Computed values

amorphous In-Ga oxide (In:Ga = 2:1), In atom (bonded to 5 O; 2.92 Å from the defect) at an O vacancy holding one H (charge +1; as H on metal; the missing O was bonded to 1 In and 2 Ga; nearest metals Ga at 1.9 Å, Ga at 2.5 Å, In at 2.6 Å, In at 2.9 Å and Ga at 3.6 Å) by LAK on r2SCAN geometries (remark: such values missed their lab check, which had only other elements; a learned potential made the glass; the sign means little, as η is near 1) -> C_Q(¹¹⁵In) 230 MHz
PdSi (Pnma), free-standing 0.57 nm diameter [010] nanowire, 6 atoms per repeat, as Pd3Si3 by r2SCAN meta-GGA -> fractional coordination loss 1 − ⟨Z⟩/Z_bulk of the ideal cut (neighbors within 2.93 Å) 48 %, undercoordinated atom fraction (as cut, before relaxation) 100 %
AlClI3 adsorbate on D0₂₃-type ZrAl3(110), Al termination by RPBE//rev-vdW-DF2 (remark: the same calculation in rev-vdW-DF2 missed its lab check; some starts fell apart, so it may be short-lived) -> formation energy (reference phases: Al(s), HCl(g), HI(g), H2(g)) -4.78 eV
AlCu3 (Pmmn), isolated [010] nanowire with a diameter of 0.6 nm, made, 12-atom periodic unit of composition Al3Cu9, a shorter than b by r2SCAN meta-GGA -> fractional coordination loss 1 − ⟨Z⟩/Z_bulk of the ideal cut (neighbors within 3.08 Å) 39 %, undercoordinated atom fraction (as cut, before relaxation) 100 %
hafnium nitride (Fm-3m), vacancy-mediated Pd diffusion, replacing nitrogen, with a nitrogen-site vacancy as its partner by r2SCAN meta-GGA -> QTAIM (Bader) net atomic charge of Pd at the saddle point -1.46 e, Pd magnetic moment at the saddle point 0 μB, relaxation volume ΔV_rel at the transition state 21.8 Å3, shortest Pd–N separation in the transition-state geometry 2.11 Å, shortest Pd–Hf separation in the transition-state geometry 2.45 Å
cleavage of HCOOH* into COOH* and H* on the (0001) face of ruthenium predosed with 1.3 chd per square nanometre, 1.59 nm² cell, chd: 1,3-cyclohexadiene by optB88-vdW//rev-vdW-DF2 (remark: the same calculation in rev-vdW-DF2 missed its lab check on clean surfaces' barriers; the search may have missed a lower arrangement of the layer) -> intrinsic activation energy of the surface step, from the adsorbed reactant 0.28 eV, reverse barrier height, Eb,rev, from products at infinite separation on the surface 0.99 eV
tetragonal rutile tin dioxide, substitutional Zn impurity at the Sn site neighboring a substitutional N impurity at the O site, charge +2, spin 1/2, about C1 symmetry, nucleus: Zn with 3 O at 1.86 to 1.91 Å and 1 N at 2.17 Å, part of the defect, 2.17 Å from the atom with the most spin by HSE06 hybrid DFT -> CQ(⁶⁷Zn) 39.0 MHz, quadrupole asymmetry parameter 0.08, site spin magnetisation (Voronoi-cell integration) 0.031 electrons, net s-electron spin within the atom's projector augmented-wave sphere 0.001 electrons, atomic p spin population ρp (PAW sphere) 0.013 electrons, d-orbital spin population in the atom's PAW sphere 0.018 electrons
product-side complex on the gas-phase ligand-exchange pathway from RuF5 + SiH(CH3)3 to RuHF4 + SiF(CH3)3, on the quartet potential energy surface by ωB97X-D3(BJ) -> Ru–F distance (bond broken in the reaction) 3.17 Å, Mayer bond order for the ruthenium–fluorine bond that undergoes cleavage in the reaction 0.02, Si–H distance (bond broken in the reaction) 2.84 Å, Mayer bond order for the silicon–hydrogen bond that undergoes cleavage in the reaction 0.00, r_Ru–H (bond formed during the reaction) 1.58 Å, ruthenium-hydrogen bond order from Mayer analysis for the bond that the reaction forms 0.79